Calculated properties

TiFeTe4 (space group P2/m)
functional: PBEsol
remark: not the ground state
mean distance from the Fe site to its 6 nearest neighbours: 2.590 Å

H2InFeO4 (space group Pm)
functional: PBE
remark: not the ground state
mean distance from the Fe site to its 6 nearest neighbours: 2.097 Å